Calculated properties

[r2SCAN+rVV10 with PBEsol's Born charges and ε∞] B1 MgO with 6 substitutional Be on the Mg sublattice per 16-formula-unit supercell, lowest arrangement found, stress-free, space group P1, pseudocubic axes a ≤ b ≤ c, single domain at 0 K and fixed strain (remark: this method missed its lab check; the rock-salt cell is probably only metastable; the rock-salt cell is far from its ideal form; r2SCAN+rVV10 misses the rise in permittivity seen in real (Be,Mg)O films): largest eigenvalue of the static dielectric tensor = 22.0